orthorhombic MgHg4STe4 (010) [Imm2] (9.1 Å film) was studied in DFT (r2SCAN), where its ionization potential (IP) equals 5.15 eV. Within DFT-PBEsol, the neutral V_Sr defect (12-fold site) in orthorhombic Sr3Pd4Sb4 [Pmmm] (33-atom cell, from the pure elements) is found to have a formation energy E_f of 3.70 eV. Within DFT (r2SCAN), tetragonal Hf5TiRh4 (101) [P4/mmm] (9.6 Å film) is found to have a mean distance to the closest neighbouring atom of 2.721 Å, a vertical distance between the film's topmost and bottommost nuclei of 8.700 Å and a shortest interatomic distance d_min of 2.615 Å. orthorhombic Hf6Co4Si3Ge3 [Amm2] was studied in SevenNet-0 (machine-learned potential), where its Hill-averaged shear modulus GH equals 44.30 GPa, its Young's modulus (Voigt–Reuss–Hill average) equals 122.0 GPa, its maximum zone-centre phonon frequency ω_max of the modelled cell equals 380.2 cm^-1, its mixing enthalpy with respect to Cmcm Hf3Co2Si3 and Cmcm Hf3Co2Ge3 equals -6.280 meV per atom, its Poisson's ratio (Hill) equals 0.377 and its vL (polycrystal) equals 4.583 km s⁻¹. orthorhombic Sc2MnRh3 (100) [Cmmm] (6.5 Å film) was studied in DFT-PBEsol, where its surface energy γ equals 2.01 J m⁻². Within DFT (r2SCAN), the Ni_Nb defect in C15 NbCr2 [Fd-3m] (1 in 8) is found to have a D(E) averaged from about 0.4 eV below to about 0.4 eV above EF of 0.942 states/eV per atom. monoclinic LaTl5Te4 (100) [C2/m] (9.9 Å film) was studied in HSE12, where its calculated minimum vertical band gap equals 2.088 eV. Within HISS, monoclinic Pd3Au4Cu (010) [C2/m] (8.0 Å film) is found to have a workfunction of 5.33 eV.